Within LAK + Landauer transport, W_Ni substitution at the Σ3 (112)[1$\bar{1}$0] STGB in CsCl-type NiAl (solute concentration per unit boundary area: 2.49 nm⁻²) (remark: the same calculation in r2SCAN missed its lab check on pure metals' clean boundaries; may not be converged) is found to have a specific resistance added to the clean boundary's of 0.455 fΩ m², a specific resistance of 0.761 fΩ m², a mean electron reflection probability of 44.3 % and a Landauer conductance per area of 0.5823 ×10¹⁵ S/m².

Within ωB97X-D3(BJ), gaseous RuH(OSiH3)(acac)2(CO) (acac: acetylacetonate) (remark: a species has a lower, rearranged form) is found to have a dipole moment of 1.74 D.